r2SCAN gives the (110) surface of Rh3Pt (space group P4/mmm) (3.8 Å film) a surface energy γ of 2.48 J m-2.
r2SCAN gives Cd substituting for Al (site 1 of 2) in AgCu15Al4 (space group P4/mmm) (25% Cd) a unit-cell parameter a of 3.689 Å, a length of lattice vector c of 18.43 Å, an average of the 12 shortest interatomic distances from the doping site of 2.666 Å and a relative change in volume per atom of 2.348 %.